First-principles data

* GeMnSe4 (space group P2/m, #10), two-dimensional crystal, layer count 1: PET-OMat-S (machine-learned potential) (remark: doubtful: it includes the strain energy of another functional's geometry) formation energy per atom -0.3 eV per atom
* Ge2Se10Sn3 (space group C2/m, #12), two-dimensional crystal, layer count 1: HSE12 valence band maximum below the vacuum level 6.5 eV
* Cu2Ga2Se3Te (space group C2), Hg substituting for Ga, 12.5% Hg: r2SCAN+D4 computed width of the largest electronic gap close to EF 0.564 eV, computed E_LUMO − E_HOMO 0.000 eV
* Ni6Pt5 (space group P1, #1), neutral Pt_{Ni} center (site 5 of 6), in the nickel-rich limit, using a cell of 33 atoms: PET-OMat-S (machine-learned potential) energy of formation 0.2 eV